Calculated properties

At the HSE06 level, Ga on As's site near the interface of pseudomorphic In0.5Ga0.5As on InP(001) (9.6 Å into the In0.5Ga0.5As from interface 2, at a site bonded to 2 Ga + 2 In) (remark: one site in one model; one charge is only metastable; this method missed its lab check) shows an optical (vertical) defect level for charge -1 → -2, referenced to the valence band edge of In₀.₅Ga₀.₅As of 0.99 eV, an ionic relaxation energy in charge state -2 after a vertical transition from charge state -1 of 0.23 eV, an optical (vertical) defect level for charge -2 → -1, referenced to the valence band edge of In₀.₅Ga₀.₅As of 0.55 eV, an ionic relaxation energy in charge state -1 after a vertical transition from charge state -2 of 0.22 eV and a mass-weighted distortion ΔQ (-1/-2) of 4.2 amu^½ Å.